ordered W₀.₅Mo₀.₅Si₂(010) [Cmmm], 15.7 Å thin film
functional: DFT (PBEsol)
surface energy: 2.7 J m⁻²

CdZn₂S₃ [I4̄m2]
functional: hybrid DFT (HSE06)
calculated Eg (direct): 2.674 eV

AgCl(101̄0) [P6₃mc], 10.9 Å thin film
functional: rSCAN
calculated Eg (direct): 1.882 eV
measured: bulk AgCl (phase not stated): smallest direct gap = 5.46 eV (4.2 K, exciton peak plus binding energy, optical absorption)

RbAuI₃(010) [C2/m], 11.8 Å thin film
functional: DFT (r2SCAN)
surface energy: 0.1 J m⁻²